Calculated properties

outward migration of phosphorus at Ir(111), 1.7 phosphorus atoms per square nanometre, from its most stable site 2.15 to 4.3 Å down to its most stable site on the surface / rev-vdW-DF2 (remark: not checked against measurements; a host atom moved far off its site; a lower minimum on the inner side makes the barrier from there higher; the saddle leads to a state with a displaced host atom; not the effective barrier, as the route passes a lower minimum that would trap the atom) / transition-state energy relative to the initial state, excluding zero-point energy: 0.68 eV
O in-diffusion at Si-terminated ZrSi2(021), axes c < a < b, 1.6 O atoms/nm², from its most stable site up to 2.58 Å deep to that 2.58 to 5.16 Å deep / r2SCAN+rVV10 on rescaled rev-vdW-DF2 geometries (remark: not checked against measurements; not the effective barrier, as the route passes a lower minimum that would trap the atom) / transition-state energy relative to the initial state, excluding zero-point energy: 1.21 eV
outward migration of nitrogen at the Al/Ni-terminated (110) surface of NiAl, 10.0 N/nm² adlayer (7 per cell), initial state: weakest-bound atom at its most stable site up to 2.15 Å deep, final state: at its most stable surface site, others adsorbed throughout / RPBE on rescaled rev-vdW-DF2 geometries (remark: not checked against measurements; the layer reconstructs the surface, and other reconstructions may be lower; not the effective barrier, as the route passes a lower minimum that would trap the atom) / transition-state energy relative to the initial state, excluding zero-point energy: 0.94 eV
outward diffusion of O at the Si/Ti-terminated C54-TiSi2(131) surface, axes a < b < c, the most weakly bound atom of an adsorbed layer of 9.5 O atoms/nm² (7 per cell), with the others left on the surface, from its most stable site 2.15 to 4.3 Å deep to that up to 2.15 Å deep / BEEF-vdW on rescaled rev-vdW-DF2 geometries (remark: not checked against measurements; a lower route may have been missed; not the effective barrier, as the route passes a lower minimum that would trap the atom) / transition-state energy relative to the initial state, excluding zero-point energy: 0.41 eV
S in-diffusion at Si-terminated NiSi2(111), 2.0 S atoms/nm², from the lowest-energy site within 2.58 Å below the surface to the lowest-energy site at a depth of 2.58–5.16 Å / BEEF-vdW on rescaled rev-vdW-DF2 geometries (remark: not checked against measurements; a host atom moved far off its site; metastable, as a structure with a displaced host atom lies lower; a whole plane shifted sideways, so it may depend on the slab's size; not the effective barrier, as the route passes a lower minimum that would trap the atom) / transition-state energy relative to the initial state, excluding zero-point energy: 0.89 eV
near-surface diffusion of S deeper into Si/Ti-terminated TiSi(210), axes b < c < a, 1.0 S atoms/nm², from its most stable site up to 2.15 Å deep to that 2.15 to 4.3 Å deep / BEEF-vdW on rescaled rev-vdW-DF2 geometries (remark: not checked against measurements; metastable, as a structure with a displaced host atom lies over 1 eV lower; the saddle leads to a state with a displaced host atom; not the effective barrier, as the route passes a lower minimum that would trap the atom) / transition-state energy relative to the initial state, excluding zero-point energy: 1.11 eV
inward diffusion of O at the Si-terminated tetragonal WSi2(112) surface, the most weakly bound atom of an adsorbed layer of 4.8 O atoms/nm² (4 per cell), with the others left on the surface, from its most stable site on the surface to that up to 2.15 Å deep / r2SCAN+rVV10 on rescaled rev-vdW-DF2 geometries (remark: not checked against measurements; a lower route may have been missed; the saddle leads to a state with another adatom moved; not the effective barrier, as the route passes a lower minimum that would trap the atom) / transition-state energy relative to the initial state, excluding zero-point energy: 2.89 eV
inward migration of atomic carbon at the (100) surface of tungsten, 1.2 C atoms/nm², from the lowest-energy site within 2.15 Å below the surface to the lowest-energy site at a depth of 2.15–4.3 Å / r2SCAN+rVV10 on rescaled rev-vdW-DF2 geometries (remark: not checked against measurements; not the effective barrier, as the route passes a lower minimum that would trap the atom) / transition-state energy relative to the initial state, excluding zero-point energy: 2.88 eV